r2SCAN meta-GGA predicts that LaIr4In2Ge4 [I-42m] has an atomic volume of 19 Å^3/atom. r²SCAN+rVV10 gives Ga4BiSb2Te [I-42m] a mean atoms-in-molecules (AIM) charge on Ga of 0.36 e, a mean atoms-in-molecules (AIM) charge on Bi of -0.22 e, a mean atoms-in-molecules (AIM) charge on Sb of -0.34 e and a mean atoms-in-molecules (AIM) charge on Te of -0.53 e. r2SCAN meta-GGA predicts that YPd2F11 [I4/mcm] has an E_f of -2.2 eV per atom. r²SCAN+rVV10 shifted to the HSE06 gap gives C2H9AgN2O2 [P2_1/c] a n(0) of 1.68, an optical dielectric constant of 2.82, a real part of the complex refractive index at 589 nm of 1.71, a long-wavelength refractive-index anisotropy of 0.149, a birefringence Δn at 589 nm of 0.168 and an Abbe coefficient of 37.